| Crystal | Symmetry | Case | Theory | Remark | Result |
|---|---|---|---|---|---|
| rutile SnO2 | P42/mnm | +1.2% biaxial strain in the (001) plane | GGA-PBEsol | - | εzz (z normal to the (001) plane) -0.802 % |
| PbCdSe2 | R3m | - | GLLB-SC | - | calculated minimum direct energy gap 2.257 eV |
| NaLiSiH6 | F-43m | +0.5% uniaxial strain along [111] | PBEsol+D3(BJ) | without LO-TO splitting | highest-frequency Γ mode without LO–TO splitting 1975 cm⁻¹ |
| ZrNbO4 | P21/m | - | SevenNet-l3i5 (machine-learned potential) | - | wavenumber of the lowest-lying optical phonon at the Brillouin zone centre (negative if imaginary) 84.91 cm⁻¹ |
| Pt2NiCd | C2/m | +1% biaxial strain in the (010) plane | GGA-PBE | - | volume 15.5 Å3/atom |
| ordered K0.5Li0.5TaO3 | R3 | - | GGA-PBEsol | - | volume 12.3 Å3/atom |
| InNO4 | P3121 | - | HSE06@PBE | - | calculated band-gap energy 3.63 eV |
| CoPdGe2 | P21 | - | vdW-DF-cx | - | mean density of states in a window of roughly ±0.2 eV centred on EF 0.507 states/eV per atom |
| ordered WS1.5Se0.5 | Cm | at 4 GPa | GFN1-xTB (tight binding) | doubtful | electron effective mass 0.58 m₀ |
| LuSc2N3 | Immm | +2.4% uniaxial strain along [001], other dimensions held | GGA-PBE | without LO-TO splitting | highest-frequency Γ mode without LO–TO splitting 520 cm⁻¹ |
| ordered AlP0.8As0.2 | I-4m2 | - | GGA-PBE | without LO-TO splitting | highest-frequency Γ mode without LO–TO splitting 460 cm⁻¹ |
| ordered Sn0.25Ge0.25Si0.5O2 | P1 | -2.4% biaxial strain in the (001) plane | PW91 | - | electron effective mass 0.60 m₀ |
| ZnSnO3 | Pnma | - | GGA-PBEsol | - | ΔHf -1.57 eV per atom |
| Ni2AgCu3F12 | Cmmm | - | PBE+U | - | net magnetization 0.00 μ_B/atom |
| InAlO3 | R32 | - | SevenNet-0 (machine-learned potential) | without LO-TO splitting | highest-frequency Γ mode without LO–TO splitting 639 cm⁻¹ |
| Ni3Si5As | P3m1 | - | GGA-PBEsol | - | lattice constant a 3.811 Å; lattice constant c 9.789 Å; crystallographic density Dx 5.278 g/cm³; mean NN distance 2.325 Å |